Computed values

We ran GGA-PBEsol on a neutral Te-on-Hg antisite in CdHgTe2 (R3m) (28-atom cell, from the pure elements) (remark: doubtful) and found that its formation enthalpy is 1.56 eV.
When the (111) face of L12 Au3Cu (9.2 Å thick) is calculated with MACE-MPA-0 (machine-learned potential), the surface energy is 0.73 J/m2.
We ran HSE06@PBE on monoclinic ordered AlP0.5Sb0.5 (Cm, No. 8) and found that its theoretical E_gap is 1.06 eV.
We ran GGA-PBEsol on the (10-10) face of 2H-zinc selenide (13.8 Å thick) and found that its conduction band minimum below the vacuum level is 4.05 eV. Measurements on ZnSe (cubic, F-43m) find an electron affinity of 4.09 eV.
When the B(i)^× defect in WC-type niobium nitride (P-6m2, No. 187) (36-atom supercell, Nb-rich conditions) is calculated with GGA-PBE, the formation enthalpy is 4.28 eV.
When the (11-20) face of trigonal ordered ZnS0.5Se0.5 (P3m1, No. 156) (5.9 Å thick) is calculated with GGA-PBE, the mean NN distance is 2.333 angstrom, the extent of the slab's atomic coordinates along the surface normal is 4.359 angstrom and the smallest interatomic separation is 2.269 angstrom.
We ran revTPSS on the v(Cr)^× defect in FeSi-type chromium monosilicide (supercell size: 32 atoms) and found that its N(E) within ~0.4 eV of EF is 0.895 states/eV per atom.
When the (11-20) face of trigonal Al3NiPt (P3m1, No. 156) (4.1 Å thick) is calculated with GGA-PBEsol, the surface energy is 1.72 J/m2.
We ran GGA-PBE on the (100) face of orthorhombic ordered Ta0.5Nb0.5N (Imm2, No. 44) (5.9 Å thick) and found that its mean NN distance is 2.116 angstrom, its extent of the slab's atomic coordinates along the surface normal is 4.266 angstrom and its smallest interatomic separation is 2.051 angstrom.
When the O(C) defect in hexagonal C2Nb4PS (P-6m2, No. 187) (biaxial ε∥ = +2.4% on (0001), doping level 1/8) is calculated with GGA-PBEsol, the N(E) within ~0.4 eV of EF is 0.437 states/eV per atom.
We ran GGA-PBE on the (100) face of orthorhombic La4N2S3 (Pnnm, No. 58) (6.8 Å thick) (remark: doubtful: the cells may differ in a second way, such as a distortion that only some of them made, so their differences needn't come from the stated change) and found that its conduction band minimum below the vacuum level is 3.19 eV.
When S substituting for P (site 3 of 6) in Nb4CP3 (P3m1) (5.56% S) is calculated with LDA, the N(E) within ~0.4 eV of EF is 0.445 states/eV per atom.
When rutile VO2 (P42/mnm) is calculated with revPBE, the N(E) within ~0.2 eV of EF is 0.802 states/eV per atom.
We ran GGA-PBEsol on the Ge(As) defect (next to 1 Ga and 3 In) in rhombohedral As3Ga2In2P (R3m, No. 160) (16.7% Ge substitution) and found that its theoretical electronic gap between occupied and empty levels is 0.000 eV.
We ran MACE-MPA-0 (machine-learned potential) on orthorhombic AsNbPTa (Imm2, No. 44) and found that its lowest optical phonon frequency at Γ (imaginary shown as negative) is 122.1 cm-1.
When the (110) face of cubic calcium hexaboride (CaB6) (Pm-3m, No. 221) (8.8 Å thick) is calculated with LDA, the vacuum work function is 5.28 eV. Experiment gives CaB6 (Pm-3m) a work function of 2.86 eV (thermionic emission).